DFT results

Within MS2, ordered Sn0.3125Ge0.6875 in Cm, No. 8 is found to have a DOS near EF (about ±0.4 eV) of 0.083 states/eV per atom.

the (110) Al4Ir5W surface in P4/mmm, No. 123 (film thickness 4.1 Å) was studied in rev-vdW-DF2, where its electron work function equals 5.2 eV.

Ir6HfSi4 in P-6m2, No. 187 was studied in LDA, where its DOS near EF (about ±0.4 eV) equals 0.386 states/eV per atom.

Within rVV10, a neutral missing Ag atom (site 1 of 7) in SnGaAg14 in Amm2, No. 38 (32-atom simulation cell) is found to have a DOS near EF (about ±0.4 eV) of 0.303 states/eV per atom.

Within HSE06, the (110) surface of CdGeN2 in I-42d (3.5 Å film) is found to have a valence band maximum below the vacuum level of 5.9 eV.

Within mBEEF, Pd5Se2 in C2/c, No. 15 is found to have a computed Eg of 0.0 eV.

Within PBEsol, ordered Li2BaCd2Si1.5Ge0.5 in Cm, No. 8 is found to have a ρ_calc of 4.990 g/cm³, a mean nearest-neighbour distance of 2.766 angstrom, a lattice parameter a of 17.46 angstrom, a unit cell dimension b of 4.492 angstrom, a cell parameter along the c axis of 7.802 angstrom and a conventional-cell β of 98.71 degrees.

Neutral antisite Sn on the As sublattice in SnLiAs in R-3m, No. 166 (24-atom simulation cell) was studied in PBEsol, where its computed HOMO-LUMO energy gap ΔEHL equals 0.000 eV.

Ta4CN in C2/m, No. 12 was studied in r²SCAN+D3(BJ), where its formation energy from the elements equals -0.9 eV per atom.

Mo2V3Ti2 in C2/m, No. 12 was studied in HSE12s, where its DOS near EF (about ±0.4 eV) equals 1.000 states/eV per atom.

Within MACE-MPA-0 (machine-learned potential), a Ge substitutional on Pt in fluorite-type platinum dialuminide in Fm-3m, No. 225 (site fraction 1/16) is found to have an energy of substitution of 2.2 eV.

A two-dimensional (2D) nanosheet of MgCaSbI in R-3m, No. 166 (2L) was studied in HSE12+SOC, where its computed minimum direct band gap equals 2.781 eV and its mh* (harmonic average over directions) equals 0.260 m_0.

Within r2SCAN, the (010) CoBa2N2 surface in C2/m, No. 12 (film thickness 11.2 Å) (remark: doubtful: the cells may be in different spin or electronic states, so their differences needn't come from the stated change) is found to have a total magnetic moment per atom of 0.2 μ_B/atom.

A Se substitutional on Bi (site 2 of 2) in barium bismuth oxide (BaBiO3) in P-1, No. 2 (site fraction 1/6) was studied in PBEsol, where its energy of substitution equals 1.1 eV.

Within LDA, the (010) ordered Hg0.6Zn0.4Se0.2Te0.8 surface in Imm2, No. 44 (film thickness 4.4 Å) is found to have an E_vac − E_CBM of 4.0 eV.

Within PBEsol, the (10-11) Yb5Si3 surface in P63/mcm, No. 193 (film thickness 11.9 Å) is found to have a DOS near EF (about ±0.2 eV) of 3.897 states/eV per atom.